Q: What does r²SCAN give for LiNdGe (space group P-62m)?
A: The R at λ = 450 nm is 49 %, the R at λ = 550 nm is 52 %, the R at λ = 633 nm is 51 % and the R at λ = 650 nm is 51 %.